According to r2SCAN meta-GGA, VCrGe (Pnma, no. 62) has a density of 6.85 g/cm³.

According to r2SCAN meta-GGA, Ba2InRuO6 (P-3m1, no. 164) has a density of 6.77 g/cm³.

At the r2SCAN meta-GGA level, La2Pd4GaSn3 (P-4m2) shows a density of 8.52 g/cm³.

At the r2SCAN meta-GGA level, Sc3MgIn2 (C2/m, no. 12) (remark: elastically unstable) shows a density of 4.81 g/cm³.

Experimentally, Pb2MnTeO6 (Fm-3m) has a density of 8.643 g/cm³ (cubic, single crystal, X-ray density). At the r2SCAN+U level, Pb2MnTeO6 (Fm-3m, no. 225) shows a density of 8.66 g/cm³.

According to r2SCAN+rVV10, In2(O2)F6 (Fmmm, no. 69) (remark: elastically unstable) has a density of 3.70 g/cm³.

At the r2SCAN+U level, LaVF6 (Fm-3m) shows a density of 3.23 g/cm³.

At the r2SCAN meta-GGA level, In7Ga3Sn2 (P2/m, no. 10) (remark: elastically unstable) shows a density of 6.47 g/cm³.

According to r2SCAN meta-GGA, CeAg2Si2 (I4/mmm, no. 139) has a density of 7.10 g/cm³.

At the r2SCAN+rVV10 level, CoVTe2 (P21/c, no. 14) shows a density of 6.68 g/cm³.

Experiment gives Li6BeZrF12 (I41/amd) a density of 3.06 g/cm³ (single crystal, X-ray density). At the r2SCAN meta-GGA level, Li6BeZrF12 (I41/amd, no. 141) shows a density of 3.12 g/cm³.

Experimentally, CrUS3 (Pnma) has a density of 6.5 g/cm³ (ScYS3 type, single crystal, directly measured, not X-ray density). According to r2SCAN meta-GGA, CrUS3 (Pnma) has a density of 6.48 g/cm³.